Simulation summary

MgTiO₃(10−14) (ilmenite type) with a Ni(001) overlayer by r2SCAN+rVV10 (remark: this method failed a lab check: a work of adhesion's change between two substrates) => interfacial work of separation 1.61 J/m², effective work of adhesion min(W_sep, 2γ_metal) 1.61 J/m², angle of contact 117 °
VH₂(111) [Fm-3m]/SrS(100) [Fm-3m] by r2SCAN+rVV10 (remark: this method failed a lab check: work of separation) => interfacial work of separation 0.485 J/m²
F-43m GaN(110) on Pnma YScO3(100) by r2SCAN+rVV10 => interfacial work of separation 2.17 J/m², shortest interfacial contact distance 1.85 Å, interfacial dipole 1.08 eV
LiBr(100) [Fm-3m]/Si₃Ge(112) [P-4m2] [diamond structure (110)], fit 3 by r2SCAN+rVV10 => interfacial work of separation 0.194 J/m², shortest interfacial contact distance 3.04 Å, interfacial dipole -0.225 eV